First-principles data

## interface of PbTiO3 with SrSnO3 on PbTiO3(001)
a dielectric-dependent hybrid + spin-orbit coupling results
valence band offset (PbTiO3 relative to SrSnO3): 1.858 eV
theoretical bandgap of PbTiO3: 2.467 eV
theoretical bandgap of SrSnO3: 4.632 eV

## interface of β-AlGaO3 with β-Ga0.75Al1.25O3 on β-Ga0.75Al1.25O3(−201)
a dielectric-dependent hybrid + spin-orbit coupling results
remark: this method failed a lab check: barrier for holes
valence band offset (β-AlGaO3 relative to β-Ga0.75Al1.25O3): 0.099 eV

## interface of KNb0.25Ta0.75O3 with Pb0.5Ba0.5SnO3 on PrScO3(001)
a dielectric-dependent hybrid + spin-orbit coupling results
valence band offset (KNb0.25Ta0.75O3 relative to Pb0.5Ba0.5SnO3): -0.060 eV
theoretical bandgap of KNb0.25Ta0.75O3: 3.356 eV
theoretical bandgap of Pb0.5Ba0.5SnO3: 3.124 eV

## GaSb/Cd0.9375Mg0.0625Se on GaSb(110)
HSE06 + spin-orbit coupling results
valence band offset (GaSb relative to Cd0.9375Mg0.0625Se): 1.552 eV
theoretical bandgap of GaSb: 0.593 eV
theoretical bandgap of Cd0.9375Mg0.0625Se: 1.498 eV

## β-AlGaO3/β-Al1.5In0.25Ga0.25O3 on β-AlGaO3(001)
a dielectric-dependent hybrid + spin-orbit coupling results
remark: this method failed a lab check: barrier for holes
valence band offset (β-AlGaO3 relative to β-Al1.5In0.25Ga0.25O3): 0.096 eV

## interface of Ba0.5Pb0.5Hf0.5Ge0.5O3 with BaSnO3 on Ca0.5Pb0.5ZrO3(001)
a dielectric-dependent hybrid + spin-orbit coupling results
valence band offset (Ba0.5Pb0.5Hf0.5Ge0.5O3 relative to BaSnO3): 0.664 eV
theoretical bandgap of Ba0.5Pb0.5Hf0.5Ge0.5O3: 4.569 eV
theoretical bandgap of BaSnO3: 3.337 eV

## interface of β-Ga1.5Al0.5O3 with β-AlGa0.5In0.5O3 on β-Ga2O3(010)
a dielectric-dependent hybrid + spin-orbit coupling results
remark: this method failed a lab check: barrier for holes
valence band offset (β-Ga1.5Al0.5O3 relative to β-AlGa0.5In0.5O3): 0.135 eV

## interface of Al0.5625In0.4375P with MgS on GaAs(110)
HSE06 + spin-orbit coupling results
valence band offset (Al0.5625In0.4375P relative to MgS): 1.968 eV
theoretical bandgap of Al0.5625In0.4375P: 2.196 eV
theoretical bandgap of MgS: 4.532 eV